hybrid DFT (HSE06) predicts that orthorhombic molybdenum monoboride (r2SCAN structure, axes c < a < b) has a product of bulk resistivity and electron mean free path for current along a, with constant mean free path of 9.91 ×10⁻¹⁶ Ω m², a b-axis ρ₀λ figure of merit in the constant-mean-free-path approximation of 8.34 ×10⁻¹⁶ Ω m², a ρ₀λ product along c (constant mean free path approximation) of 5.53 ×10⁻¹⁶ Ω m² and a resistivity times electron mean free path (same λ for all states, from the directional mean of the conductivity) of 7.47 ×10⁻¹⁶ Ω m².

ωB97M-V//ωB97X-D3(BJ) gives gaseous Mo(CO)4(OH2) (name: aquatetracarbonylmolybdenum) (remark: not checked against measurements) an ionisation energy (vertical) of 7.52 eV, a vertical first electron affinity of 0.67 eV, an adiabatic EA of 1.02 eV and a vertical detachment energy of the anion of 1.48 eV.

ωB97X-D3(BJ) predicts that gaseous IrCp(CO)(PF3)⁻ (doublet, anion of: carbonyl(cyclopentadienyl)(trifluorophosphine)iridium) has a min. Ir-C distance (centre to ligand) of 1.848 Å, a longest Ir–C distance from the central atom to a ligand of 2.755 Å, an Ir-P internuclear distance of 2.092 Å, a C–Ir–Cg angle (Cg = Cp ring centroid) of 128 degrees, an angle C-Ir-P of 98 degrees and an angle subtended at Ir by the cyclopentadienyl ring centre and the P atom of 134 degrees.

r2SCAN on r2SCAN+rVV10 geometries gives adsorbed atomic Cl on clean (110) surface of molybdenum (coverage 0.89 per nm²) a WF after adsorption of 4.57 eV.

B3LYP-D4/C-PCM gives the third transition state in the aqueous cleavage of the Si-N bond of Si(OH)3-NHSiH3 (a cluster model of silicon nitride) by HF2⁻ (3 further explicit waters, etchant at 1 mol/L, associative path; at this point: Si-N breaks) a d(Si–N) for the bond to the leaving group of 2.800 Å and a modulus of the imaginary frequency ωi of 77 cm⁻¹.

rev-vdW-DF2 gives splitting of chemisorbed CH₄ into adsorbed CH₃ and a hydrogen adatom on Si-terminated Mo₅Si₃(110) a carbon-hydrogen distance in the activated complex (bond being broken) of 1.47 Å, a magnitude of the imaginary vibrational wavenumber at the saddle point, slab kept rigid of 933 cm⁻¹, a net atomic Bader charges summed over the adsorbate in the transition state of -0.29 e and a zero-point energy correction to the forward activation energy of -0.12 eV.

CCSD(T)//ωB97X-D3(BJ) predicts that dissociative electron ionisation of isolated SiH(SiH₃)₂ (products: SiH₃SiH, SiH₃⁺, 2 e⁻) (remark: not checked against measurements) has a thermodynamic energy threshold E_thr at 0 K of 10.63 eV.

LC-ωPBE-D3(BJ)/SMD//B3LYP-D4 predicts that the splitting of Ti(OH)₂F-OTi(OH)₃ (TiO₂ model cluster) at the Ti–O bond by H₂O₂ (its O–O bond remaining unbroken) under aqueous conditions (3 further explicit waters, etchant at 1 mol/L, a path on which the metal first binds the new group) (remark: this method missed its lab check; the metal has fewer neighbors than in many solids, so may react far more easily than its film; the metal may hold too few waters; ωB97M-V's barriers on metals are below measured ones; forms with a further bridge, which can be much lower, were left out) has a largest free energy barrier at 25 °C measured from the reactants or any preceding minimum of 41.7 kJ mol⁻¹ and a log₁₀(k_TST/s⁻¹) per bond (25 °C, [etchant] = 1 M) of 5.5.

rev-vdW-DF2 predicts that a parallel bilayer of H-MoTe2 midway between AbA BcB and AbA CaC stacking (at -4% biaxial strain, sites lettered from the bottom, anions in capitals) (remark: not checked against measurements; sensitive to the choice of valence shells) has a total energy referenced to the AbA BcB-stacked structure of 17.98 meV per unit cell and an interlayer spacing d (between the facing atomic planes) of 3.667 Å.

CCSD(T)//ωB97X-D3(BJ) gives the gas-phase dissociative ionization e⁻ + MoO2(OMe) → MoO2⁺ + OCH3 + 2 e⁻ (remark: not checked against measurements; some of this molecule's thresholds have a large triples correction) a thermodynamic energy threshold E_thr at 0 K of 13.01 eV.

scalar-relativistic r2SCAN predicts that an isolated Zn⁰–Ru⁰ atom pair (lowest electronic state found, spin-unrestricted) has a total spin squared ⟨S²⟩ at an interatomic distance of 0.3 Å of 0.00, a total spin squared ⟨S²⟩ at an interatomic distance of 0.35 Å of 0.00, a total spin squared ⟨S²⟩ at an interatomic distance of 0.4 Å of 2.01, a total spin squared ⟨S²⟩ at an interatomic distance of 0.45 Å of 0.00, a total spin squared ⟨S²⟩ at an interatomic distance of 0.5 Å of 0.00 and a total spin squared ⟨S²⟩ at an interatomic distance of 0.6 Å of 0.00.

r2SCAN+rVV10 predicts that a freestanding (112̄0)-oriented film of wurtzite ZnO (P63mc, 10 cation layers thick) (with 1 H2O taken up on each face per 29 Å² cell) (remark: not checked against measurements) has an energy relative to bulk wurtzite (P63mc) and isolated H₂O at 0 K of 102.7 meV per cation.

hybrid DFT (HSE06) predicts that oxygen interstitial (O_i) in amorphous In-Ga oxide with In:Ga = 3:1 (at a site where it rests at charge 0 as a peroxide ion, with O bonded to In at 2.23 Å, In at 2.24 Å, and O bonded to In at 2.07 Å, In at 2.17 Å) (remark: a learned potential made the glass; not checked against measurements, and a related check on crystals missed; a single hole may be bound too weakly; one site in one model) has an effective two-electron correlation energy (U_eff) of -1.19 eV.

CCSD(T)//PBE0-D3(BJ) gives the gas-phase reaction Zr(OEt)4 + NH3 → Zr(NH2)(OEt)3 + EtOH (remark: not checked against measurements; the saddle lies below the separated products; the barrier from the reactants' complex may be much higher) a one-step activation enthalpy at 298 K relative to the separated reactants of 36.2 kJ mol⁻¹.

LC-ωPBE-D3(BJ)/SMD//B3LYP-D4 gives the aqueous cleavage of the Si-N bond of Si(OSi(OH)3)(OH)2-NHSiH3 (a cluster model of nitride with silica on it) by HF with H3O⁺ (3 further explicit waters, etchant at 1 mol/L, its parts already together, associative path) (remark: this method missed its lab check; the change with temperature is unreliable; ωB97M-V's Si-N barriers are far below those from measured etch rates) a log10 k (Eyring, per bond, k in s⁻¹, 80 °C, 1 M preassociated etchant) of 6.0.

HSE06 on r2SCAN+rVV10 geometries predicts that an unsupported 8-cation-layer Hf₀.₅Zr₀.₅O₂ (100) slab cleaved from the tetragonal P42/nmc phase (indexed on a 3.6 × 3.6 × 5.2 Å cell, Hf and Zr in alternate planes, with 3 × (O replaced by NH) on each face per 37 Å² cell) (remark: not checked against measurements) has an E(parent bulk) − E(monoclinic P21/c bulk) of 124.3 meV per cation.